Computed values

Zn2ZrSc, (010)-oriented film, roughly 14 Å in thickness, corresponding to a {110} face of the cubic parent by PBEsol => DOS near EF (about ±0.2 eV) 0.914 states/eV per atom
FeLa2LiO6 (No. 148), lutetium-on-lanthanum substitution, 12.5% Lu-doped by r²SCAN (remark: not the ground state) => total spin magnetic moment of the cell 12 μB, largest atomic spin magnetic moment 2.453 μB
ordered Cd0.5Zn0.5S0.8Se0.2 (No. 8), bismuth-on-selenium substitution (site 2 of 2), substituted fraction x = 1/4 by r²SCAN => length of lattice vector a 29.45 angstrom, cell length b 3.958 angstrom, lattice parameter c 8.062 angstrom, average bond length at the dopant site (4 nearest neighbors) 2.725 angstrom, change in cell volume per atom 1.406 %
AuRuNb (No. 63), (100) facet, 6.1 Å thick film by PBEsol => DOS near EF (about ±0.2 eV) 0.917 states/eV per atom
famatinite-type Cu3AsSe4, niobium-on-copper substitution (site 2 of 2), substituted fraction x = 1/15 by r2SCAN+SOC (remark: doubtful: it includes the strain energy of another functional's geometry) => substitutional energy -0.8 eV
Al4La (No. 71), hafnium-on-lanthanum substitution, substituted fraction x = 1/5 by PBEsol => DOS near EF (about ±0.4 eV) 0.510 states/eV per atom
RhTaBaO6 (No. 149) by SevenNet-0+D3(BJ) (machine-learned potential) => elastic stiffness constant C44 26.75 GPa, Poisson's ratio (Hill) 0.363
Sn2MnTe4 (C2/m), (100) surface, 13.5 Å film by HSEsol (remark: doubtful: it includes the strain energy of another functional's geometry) => surface energy 0.3 J/m^2
CsRb2I3Br6 (C2/m) by HSE06 => calculated electronic band gap 3.0 eV
WTiO5 (No. 25), niobium-on-tungsten substitution, 25% Nb-doped by HSE06 => calculated width of the largest electronic gap close to EF 1.601 eV, calculated HOMO-LUMO energy gap ΔEHL 0.000 eV
InNaK2Br4 (No. 10), neutral interstitial oxygen atom, supercell size: 32 atoms, reference: pure elements by LDA (remark: doubtful: it includes the strain energy of another functional's geometry) => energy of formation -0.9 eV
AlFeRu2 (No. 166), manganese-on-iron substitution, substituted fraction x = 1/8 by r²SCAN => DOS near EF (about ±0.4 eV) 0.544 states/eV per atom, spin polarization ratio near the Fermi energy -1.62 %, total spin magnetic moment of the cell 0.924 μB, largest atomic spin magnetic moment 3.107 μB
ordered CaIrGa0.5Al0.5 (No. 15), (001) facet, 6.2 Å thick film by r²SCAN => calculated electronic band gap 0.0 eV
GaCuPd4As (No. 123) by r²SCAN => length of lattice vector a 3.979 angstrom, lattice parameter c 6.653 angstrom
Ti5Ni3 (Im-3m) by PBEsol => polycrystalline P-wave velocity 5.482 km/s, aggregate shear-wave velocity VS 2.063 km/s, Debye temperature from elastic constants 291.4 K
RuLi3O4 (No. 13), neutral vacant oxygen site (next to 4 Li and 2 Ru), calculated in a cell of 32 atoms by DD-r2SCANH => calculated width of the largest electronic gap close to EF 2.093 eV, calculated HOMO-LUMO energy gap ΔEHL 2.093 eV, total spin magnetic moment of the cell 0.000 μB, largest atomic spin magnetic moment 1.802 μB
Pt2MgSi2 (No. 12), (010) facet, 13.7 Å thick film by MACE-MPA-0 (machine-learned potential) => surface energy 1.6 J/m^2
Pt3Cu7 (P-1) by r²SCAN => DOS near EF (about ±0.4 eV) 0.449 states/eV per atom
Pt3Ru3MoTa (No. 187), iron-on-ruthenium substitution, substituted fraction x = 1/9 by MACE-MPA-0 (machine-learned potential) => substitutional energy 0.3 eV
Ga2InP3 (No. 5), (100) facet, 5.9 Å thick film by HISS+SOC => calculated electronic band gap 1.4 eV
SnPd5 (No. 65), (100) facet, 8.0 Å thick film by r²SCAN => mean nearest-neighbour distance 2.718 angstrom, vertical distance between the film's topmost and bottommost nuclei 6.038 angstrom, shortest interatomic distance d_min 2.680 angstrom
SnZr2 (No. 140) by PBEsol => DOS near EF (about ±0.4 eV) 0.612 states/eV per atom
AgTeI (No. 12), (110) facet, 11.7 Å thick film by r²SCAN (remark: doubtful) => WF 5.6 eV
ordered In0.8Ga0.2As0.6Sb0.4 (No. 8), neutral vacant indium site (site 1 of 4), supercell size: 30 atoms, reference: pure elements by r2SCAN+D4+SOC (remark: doubtful: it includes the strain energy of another functional's geometry) => energy of formation 2.9 eV